DFT results

1. Ti8Rh (No. 148): DFT-PBE magnetic moment per atom 0.00 μB/atom
2. LuUCl8 (No. 82): r2SCAN+U D_calc 4.71 g cm⁻³, energy relative to the most stable decomposition products 91 meV/atom